At the DFT-PBEsol level, the ruthenium cobalt nickel germanide RuCoNiGe6 (space group #15) shows a density of 7.828 g/cm³, a mean distance to the nearest neighbour of 2.438 Å, a lattice constant a of 6.975 Å, a lattice constant b of 12.13 Å, a lattice constant c of 6.975 Å and a β of the conventional cell of 109.8 °.
According to DFT-PBEsol, the strontium mercury chloride SrHgCl3 (space group #161) has a density of 4.340 g/cm³, a mean distance to the nearest neighbour of 2.865 Å, a lattice constant a of 7.175 Å, a lattice constant c of 20.32 Å and a mean distance from the Cl site to its 4 nearest neighbours of 2.911 Å.
According to DFT-r2SCAN, the indium aluminum antimonide In2AlSb3 (space group #156) has a density of 5.177 g/cm³, a mean distance to the nearest neighbour of 2.753 Å, a lattice constant a of 4.546 Å, a lattice constant c of 11.14 Å and a mean distance from the Sb site to its 4 nearest neighbours of 2.786 Å.
According to DFT-PBEsol, AlBP2 (space group #156) has a density of 2.626 g/cm³, a mean distance to the nearest neighbour of 2.080 Å, a lattice constant a of 3.487 Å, a lattice constant c of 5.989 Å and a mean distance from the Al site to its 4 nearest neighbours of 2.289 Å.
According to DFT-PBEsol, Ga4Al2NAs5 (space group P3m1) has a density of 4.788 g/cm³, a mean distance to the nearest neighbour of 2.325 Å, a lattice constant a of 3.886 Å, a lattice constant c of 19.14 Å and a mean distance from the N site to its 4 nearest neighbours of 2.205 Å.
At the DFT-PBE level, the magnesium tin zinc oxide MgSn2ZnO4 (space group #47) shows a density of 5.817 g/cm³, a mean distance to the nearest neighbour of 2.175 Å, a lattice constant a of 3.288 Å, a lattice constant b of 4.328 Å, a lattice constant c of 7.846 Å and a mean distance from the Sn site to its 6 nearest neighbours of 2.445 Å.
At the DFT (LDA) level, the lithium titanium molybdenum oxide Li2TiMoO6 (space group #148) shows a density of 4.378 g/cm³, a mean distance to the nearest neighbour of 1.914 Å, a lattice constant a of 5.010 Å, a lattice constant c of 13.28 Å and a mean distance from the Ti site to its 6 nearest neighbours of 1.932 Å.
At the DFT-PBEsol level, the hafnium gallium carbide Hf2Ga6C (space group #225) shows a density of 9.143 g/cm³, a lattice constant a of 8.301 Å and a mean distance from the Hf site to its 12 nearest neighbours of 2.936 Å.
According to DFT-PBEsol, ordered GaSb0.75As0.25 (space group #215) (ε_[001] = -2%, uniaxial) has a density of 5.539 g/cm³, a mean distance to the nearest neighbour of 2.553 Å, a shortest distance from Sb to its first shell of neighbours of 2.627 Å, a longest distance from Sb to its first shell of neighbours of 2.629 Å and a mean transverse strain of 0.663 %.
At the DFT-PBEsol level, the chromium niobium silicide Cr3Nb3Si2 (space group #155) shows a density of 7.426 g/cm³, a mean distance to the nearest neighbour of 2.452 Å, a lattice constant a of 6.771 Å, a lattice constant c of 8.295 Å and a mean distance from the Cr site to its 14 nearest neighbours of 2.777 Å.
At the DFT-r2SCAN level, ordered Sc0.75Al0.25N (space group #12) shows a density of 4.229 g/cm³, a mean distance to the nearest neighbour of 2.134 Å, a lattice constant a of 9.859 Å, a lattice constant b of 4.428 Å, a lattice constant c of 8.746 Å and a β of the conventional cell of 116.3 °.
At the DFT-PBEsol level, the manganese rhodium nitride Mn3RhN (space group #221) ((001) in-plane biaxial strain of +2.4%) (remark: doubtful) shows a density of 8.870 g/cm³, a mean distance to the nearest neighbour of 2.019 Å, a shortest distance from Mn to its first shell of neighbours of 1.831 Å, a longest distance from Mn to its first shell of neighbours of 1.897 Å and a strain normal to the (001) plane of -1.167 %.